Simulation summary

When CsKSn2Sb2 (space group P3m1) is calculated with r²SCAN+rVV10 shifted to the HSE06 gap, the calculated E_onset − E_g is 0.34 eV, the direct optical absorption onset E_onset at 10 μm⁻¹ is 1.89 eV, the direct absorption coefficient at 589 nm is 21 per μm and the η_max of an ideal 0.5 μm thick solar cell (direct transitions only) is 17.4 %.
We ran r²SCAN+U on perovskite VMnO3 and found that its a-axis electron effective mass is 0.60 m_e and its electron effective mass m_e* along the c direction is 1.9 m_e.
When In4Rh2Ba3 (space group C2/m, no. 12) is calculated with r2SCAN, the elastic modulus c44 is 15.6 GPa, the elastic modulus c55 is 11.2 GPa, the elastic modulus c66 is 14.7 GPa, the elastic modulus c15 is 4.0 GPa, the elastic modulus c25 is 4.4 GPa and the elastic modulus c35 is 4.1 GPa.
We ran r²SCAN+rVV10 on C15H12Cl2N2O3 (space group Cc, no. 9) and found that its hole effective mass along the b axis is 9.3 m_e, its m_h* at 11° from [101] is 24 m_e and its m_h* at 9° from [10−1] is 43 m_e.
We ran r²SCAN shifted to the HSE06 gap on Li7SbO6 (space group R3, no. 146) and found that its direct optical absorption onset E_onset at 1 μm⁻¹ is 5.75 eV, its calculated E_onset − E_g is 0.07 eV, its direct optical absorption onset E_onset at 10 μm⁻¹ is 6.30 eV, its direct absorption coefficient at 589 nm is 0.00 per μm and its η_max of an ideal 0.5 μm thick solar cell (direct transitions only) is 0.0 %.
When TaRuPt2 (space group P4/mmm) is calculated with r2SCAN, the Im ε_inter at ħω = 0.5 eV is 16, the Im ε_inter at ħω = 0.75 eV is 31, the Im ε_inter at ħω = 1 eV is 38, the Im ε_inter at ħω = 1.25 eV is 35, the Im ε_inter at ħω = 1.5 eV is 27 and the Im ε_inter at ħω = 2 eV is 43.
We ran r2SCAN on Mg5Ga4Al (space group P4/mmm) and found that its 4s orbital population per Ga atom (occupied states) is 1.5, its centroid of the occupied Ga 4s PDOS (E_F = 0) is -6.07 eV, its 4p orbital population per Ga atom (occupied states) is 2.8, its centroid of the occupied Ga 4p PDOS (E_F = 0) is -3.15 eV, its 3p orbital population per Al atom (occupied states) is 2.8 and its centroid of the occupied Al 3p PDOS (E_F = 0) is -3.09 eV.
We ran r²SCAN+U+rVV10 on Co2Rb3Br8 (space group R-3m, no. 166) and found that its local magnetic moment on Co is 2.49 μB.
When GaK3Cs6Sb4 (space group P63/mmc, no. 194) is calculated with r²SCAN+rVV10, the bulk modulus is 16 GPa.
We ran r2SCAN on ZnScY (space group I4mm, no. 107) and found that its Im ε_inter at ħω = 3 eV is 10 and its Im ε_inter at ħω = 5 eV is 5.1.
We ran r2SCAN on Pt3Ni (space group C2/m, no. 12) and found that its Im ε_inter at ħω = 0.5 eV is 121, its Im ε_inter at ħω = 0.75 eV is 97, its Im ε_inter at ħω = 1 eV is 61, its Im ε_inter at ħω = 1.25 eV is 42, its Im ε_inter at ħω = 1.5 eV is 33 and its Im ε_inter at ħω = 2 eV is 24.
We ran r2SCAN on Al6GaMg (space group Amm2, no. 38) and found that its Drude plasma energy ħΩ_p is 9.74 eV, its Fermi velocity v_F (rms) is 13.4 ×10⁵ m/s, its product of resistivity and mean free path is 7.26 ×10⁻¹⁶ Ω m², its minimum plasma frequency is 9.63 eV, its maximum plasma frequency is 9.82 eV and its best-axis ρλ is 7.13 ×10⁻¹⁶ Ω m².
We ran r2SCAN on Al2Pd (space group Fm-3m, no. 225) and found that its E_f is -0.63 eV atom⁻¹.
We ran r²SCAN+rVV10 on LiRb2BS3 (space group C2, no. 5) and found that its energy above the convex hull is 0.0 meV/atom, its cohesive energy is 3.92 eV atom⁻¹ and its crystal density is 2.71 g/cm³.
We ran r2SCAN on orthorhombic perovskite InBiO3 (space group Pna21, no. 33) and found that its EFG tensor eigenvalue V_zz for Bi is -34.5 ×10²¹ V/m², its (V_xx − V_yy)/V_zz at the Bi site is 0.58, its abs(C_Q) for Bi is 352 MHz, its highest nuclear quadrupole resonance frequency of bismuth is 57.0 MHz, its EFG tensor eigenvalue V_zz for In is 3.59 ×10²¹ V/m² and its (V_xx − V_yy)/V_zz at the In site is 0.36.
When Y6CuS5 (space group C2/m) is calculated with r2SCAN, the unscreened Drude plasma energy is 2.56 eV, the smallest eigenvalue of the unscreened plasma frequency tensor is 2.26 eV, the lowest plasmon energy is 17.28 eV, the −ε_1/ε_2 at 633 nm is 0.61, the solar absorptance of an opaque sample is 46 % and the T_vis of a 10 nm film is 52 %.
We ran r²SCAN+U on Sr2GdMoO6 (space group P21/c) and found that its abs(C_Q) for Gd is 236 MHz, its highest nuclear quadrupole resonance frequency of gadolinium is 123 MHz, its EFG tensor eigenvalue V_zz for Mo is 7.83 ×10²¹ V/m², its (V_xx − V_yy)/V_zz at the Mo site is 0.32, its abs(C_Q) for Mo is 4.16 MHz and its highest nuclear quadrupole resonance frequency of molybdenum is 1.23 MHz.
When MoZnCsF6 (space group Imma, no. 74) is calculated with HSE06, the largest sphere-integrated Mo moment magnitude is 1.73 μB.
We ran r2SCAN on AgCu4Y (space group F-43m, no. 216) and found that its E_f is -0.22 eV atom⁻¹.
When Eu3K5Cl12 (space group P-62m, no. 189) is calculated with r²SCAN+rVV10, the largest local spin moment inside an integration sphere is 6.58 μB.
When Cu3GeSe2S2 (space group Fmm2, no. 42) is calculated with r2SCAN, the E_f is -0.36 eV atom⁻¹.
When BiLiNaRb (space group R3m, no. 160) is calculated with r²SCAN+rVV10, the mean Bader charge on rubidium atoms is 0.70 e, the mean Bader charge on sodium atoms is 0.75 e, the mean Bader charge on lithium atoms is 0.86 e and the mean Bader charge on bismuth atoms is -2.30 e.
When Ti2MnTl2S6 (space group C2/m, no. 12) is calculated with r2SCAN, the E_f is -1.16 eV atom⁻¹.
We ran r2SCAN on Pd12La2Si7 (space group P-3, no. 147) and found that its 3p orbital population per Si atom (occupied states) is 2.8 and its centroid of the occupied Si 3p PDOS (E_F = 0) is -3.96 eV.
We ran r2SCAN on Pt8PdCa3 (space group R3m, no. 160) and found that its unscreened Drude plasma energy is 4.09 eV, its −ε_1/ε_2 at 633 nm is 0.41, its solar absorptance of an opaque sample is 34 %, its T_vis of a 10 nm film is 23 %, its width of the hyperbolic region is 0.00 eV and its average interband contribution to Im(ε) in the 800–2500 nm range is 53.
When ZnMg6CuO8 (space group P4/mmm, no. 123) is calculated with r²SCAN+U, the net magnetization is 0.00 μB per atom.
We ran r²SCAN+rVV10 on ThCs2Br2Cl4 (space group C2/m, no. 12) and found that its hole effective mass at 3° from the c axis is 3.7 m_e, its hole effective mass at 3 degrees from the direction perpendicular to the bc plane is 4.0 m_e and its hole effective mass along the b axis is 7.1 m_e.
When Cr2FeTlO8 (space group C2/m, no. 12) is calculated with r²SCAN+U, the hole mass 2° off the ab-plane normal is 1.7 m_e, the hole effective mass along the b axis is 5.8 m_e and the hole effective mass m_h* at 2° from [100] is 16 m_e.
We ran r2SCAN on TaTi2P2 (space group P4/mbm, no. 127) and found that its EFG tensor eigenvalue V_zz for Ti is 2.48 ×10²¹ V/m², its (V_xx − V_yy)/V_zz at the Ti site is 0.12, its abs(C_Q) for Ti is 14.8 MHz, its highest nuclear quadrupole resonance frequency of titanium is 3.17 MHz, its EFG tensor eigenvalue V_zz for Ta is -6.80 ×10²¹ V/m² and its (V_xx − V_yy)/V_zz at the Ta site is 0.00.
We ran r2SCAN on LaBaB12 (space group P4/mmm, no. 123) and found that its E_f is -0.57 eV atom⁻¹.
When Al7Au16Zr6 (space group Fm-3m, no. 225) is calculated with r2SCAN, the bulk modulus is 143 GPa.
When USrNa2Te4 (space group I-4m2, no. 119) is calculated with HSE06, the calculated bandgap energy is 1.50 eV.